First-principles data

formula  functional  remark  Allen–Feldman thermal conductivity κ<sub>AF</sub> at 300 K [W/m·K]  α(300 K) [mm²/s]
melt-quenched amorphous SnO<sub>2</sub>-In<sub>2</sub>O<sub>3</sub>-WO<sub>3</sub> (25.8 mol% In<sub>2</sub>O<sub>3</sub> and 10.1 mol% WO<sub>3</sub>, balance SnO<sub>2</sub>)  r2SCAN+rVV10  a learned potential made the glass; this method failed its lab check; its conductivities tend to be low  0.739  0.307
melt-quenched amorphous Ta<sub>2</sub>O<sub>5</sub>-Al<sub>2</sub>O<sub>3</sub>-HfO<sub>2</sub> (29 mol% Ta<sub>2</sub>O<sub>5</sub> and 23.7 mol% Al<sub>2</sub>O<sub>3</sub>, balance HfO<sub>2</sub>)  r2SCAN+rVV10  a learned potential made the glass; this method failed its lab check; its conductivities tend to be low  0.740  0.317
melt-quenched amorphous Al<sub>0.78</sub>P<sub>0.22</sub>O<sub>1.72</sub>  r2SCAN+rVV10  a learned potential made the glass; this method failed its lab check; its conductivities tend to be low  1.12  0.506
melt-quenched amorphous As<sub>33</sub>S<sub>39</sub>Se<sub>28</sub>  r2SCAN+rVV10  a learned potential made the glass; this method failed its lab check; its conductivities tend to be low  0.141  0.103
melt-quenched amorphous Ga<sub>2</sub>O<sub>3</sub>-GeO<sub>2</sub> (40 mol% GeO<sub>2</sub>, balance Ga<sub>2</sub>O<sub>3</sub>)  r2SCAN+rVV10  a learned potential made the glass; this method failed its lab check; its conductivities tend to be low  0.824  0.334
amorphous Si66Ti25Sr9 oxide  r2SCAN+rVV10  a learned potential made the glass; this method failed its lab check; its conductivities tend to be low  0.844  0.453
melt-quenched amorphous Zn<sub>0.51</sub>Sn<sub>0.49</sub>O<sub>1.49</sub>  r2SCAN+rVV10  a learned potential made the glass; this method failed its lab check; its conductivities tend to be low  0.824  0.318
melt-quenched amorphous Ge<sub>50</sub>S<sub>30</sub>Si<sub>11</sub>Sn<sub>9</sub>  r2SCAN+rVV10  a learned potential made the glass; this method failed its lab check; its conductivities tend to be low  0.270  0.169
melt-quenched amorphous B<sub>0.45</sub>C<sub>0.37</sub>H<sub>0.18</sub> (ρ = 2.397 g/cm³)  r2SCAN+rVV10  a learned potential made the glass; the glass is under strong stress; this method failed its lab check; its conductivities tend to be low  1.62  0.667
melt-quenched amorphous As<sub>26</sub>Ga<sub>6</sub>Ge<sub>37</sub>S<sub>31</sub>  r2SCAN+rVV10  a learned potential made the glass; this method failed its lab check; its conductivities tend to be low  0.251  0.157
melt-quenched amorphous HfO<sub>2</sub>-Al<sub>2</sub>O<sub>3</sub>-SiO<sub>2</sub> (23.1 mol% SiO<sub>2</sub> and 15.6 mol% Al<sub>2</sub>O<sub>3</sub>, balance HfO<sub>2</sub>)  r2SCAN+rVV10  a learned potential made the glass; this method failed its lab check; its conductivities tend to be low  0.742  0.317
melt-quenched amorphous Al<sub>0.1667</sub>P<sub>0.1667</sub>O<sub>0.6667</sub>  r2SCAN+rVV10  a learned potential made the glass; this method failed its lab check; its conductivities tend to be low  0.817  0.442
melt-quenched amorphous As<sub>16</sub>Se<sub>71</sub>Sn<sub>13</sub>  r2SCAN+rVV10  a learned potential made the glass; this method failed its lab check; its conductivities tend to be low  0.146  0.111
melt-quenched amorphous HfO<sub>2</sub>-Al<sub>2</sub>O<sub>3</sub>-TiO<sub>2</sub> (17.6 mol% Al<sub>2</sub>O<sub>3</sub> and 12.9 mol% TiO<sub>2</sub>, balance HfO<sub>2</sub>)  r2SCAN+rVV10  a learned potential made the glass; this method failed its lab check; its conductivities tend to be low  0.840  0.335
melt-quenched amorphous Ge<sub>32</sub>S<sub>38</sub>Se<sub>12</sub>Te<sub>18</sub>  r2SCAN+rVV10  a learned potential made the glass; this method failed its lab check; its conductivities tend to be low  0.150  0.119
melt-quenched amorphous Al<sub>2</sub>O<sub>3</sub>-Ta<sub>2</sub>O<sub>5</sub> (28 mol% Ta<sub>2</sub>O<sub>5</sub>, balance Al<sub>2</sub>O<sub>3</sub>)  r2SCAN+rVV10  a learned potential made the glass; this method failed its lab check; its conductivities tend to be low  0.930  0.399
amorphous Ge55Si45 oxide  r2SCAN+rVV10  a learned potential made the glass; the cells have voids; this method failed its lab check; its conductivities tend to be low  0.637  0.374
melt-quenched amorphous SiO<sub>2</sub>-Y<sub>2</sub>O<sub>3</sub>-ZrO<sub>2</sub> (18.5 mol% ZrO<sub>2</sub> and 15.6 mol% Y<sub>2</sub>O<sub>3</sub>, balance SiO<sub>2</sub>)  r2SCAN+rVV10  a learned potential made the glass; this method failed its lab check; its conductivities tend to be low  0.729  0.355
melt-quenched amorphous SnO<sub>2</sub>-ZnO-HfO<sub>2</sub> (24 mol% ZnO and 14 mol% HfO<sub>2</sub>, balance SnO<sub>2</sub>)  r2SCAN+rVV10  a learned potential made the glass; this method failed its lab check; its conductivities tend to be low  0.808  0.319
amorphous Ge26Se69Te5  r2SCAN+rVV10  a learned potential made the glass; this method failed its lab check; its conductivities tend to be low  0.135  0.109
melt-quenched amorphous Ge<sub>13</sub>Sb<sub>25</sub>Se<sub>42</sub>Si<sub>20</sub>  r2SCAN+rVV10  a learned potential made the glass; this method failed its lab check; its conductivities tend to be low  0.146  0.114
melt-quenched amorphous Si<sub>0.5</sub>C<sub>0.36</sub>N<sub>0.14</sub> (ρ = 2.302 g/cm³)  r2SCAN+rVV10  a learned potential made the glass; this method failed its lab check; its conductivities tend to be low  0.959  0.546
amorphous Si56La36Ti8 oxide  r2SCAN+rVV10  a learned potential made the glass; this method failed its lab check; its conductivities tend to be low  0.644  0.324
melt-quenched amorphous As<sub>31</sub>Se<sub>52</sub>Te<sub>17</sub>  r2SCAN+rVV10  a learned potential made the glass; this method failed its lab check; its conductivities tend to be low  0.141  0.109